DFT results

r2SCAN+rVV10 gives Te substituting for I (site 2 of 4) in MoI3 (space group Pmmn) (1 in 24) (remark: doubtful: the cell may not be fully relaxed) a substitution energy of 1.29 eV. Experiment gives ZnTe (cubic) an ionisation energy of 5.76 eV (298 K, photoelectric threshold). HSE06+D3 predicts that a sheet of ZnTe (space group R-3m) (1 layer) has an ionization energy of 5.60 eV. r²SCAN gives Rh$_4$CoRuMoTa (space group Amm2) a density of states within about 0.4 eV of the Fermi level of 0.689 states/eV per atom and an energy of mixing from TaMoRuCo5 and TaMoRuRh5 in the Amm2 structure of 18.78 meV/atom. vdW-DF-cx predicts that Ti4Au4Al3Tl (space group P-43m) (remark: doubtful: it includes the strain energy of another functional's geometry) has an energy of mixing from TiAuAl and TiAuTl in the F-43m structure of -1.485 meV/atom. PBEsol gives Bi substituting for Sb in La3CSb (space group P63/mmc) (1 in 6) a substitution energy of 0.31 eV. PBEsol predicts that P substituting for O (next to 2 Cu) in Ca2CuO3 (space group Immm) (1 in 15) has a density of states within about 0.4 eV of the Fermi level of 0.213 states/eV per atom. r²SCAN gives Ni$_9$CaSr$_2$ (space group R3m) a formation energy of -0.01 eV/atom. rVV10 predicts that an atomically thin sheet of Bi$_5$SbS$_4$Te$_5$ (space group Cm) (1 monolayer) has a formation energy of -0.20 eV/atom.